Computed values

a Si vacancy near the interface of nitrided SiO2 on the polar faces of 4H-SiC, 3.2 Å into the 4H-SiC from interface 1, the Si face, (0001), of 4H-SiC against nitrided SiO2, at a site bonded to 4 C / HISS (remark: one site in one model; a metastable level in HSE06; the defect moves or rebonds away from this site; its rebonding leaves an atom further out short of a bond; the same calculation in HSE06 missed its lab check) / transition level above valence band of 4H-SiC (+1/-1) 2.15 eV
O vacancy close to the interface between Al2O3 and 4H-SiC(0001), 0.8 Å into the a-Al2O3 from interface 1, (0001) Si face of 4H-SiC in contact with Al2O3 / DFT (r2SCAN) (remark: one site in one model; a metastable level in HSE06; includes a wider rearrangement of the stack; the same calculation in HSE06 missed its lab check) / transition level above valence band of 4H-SiC (+1/0) 0.68 eV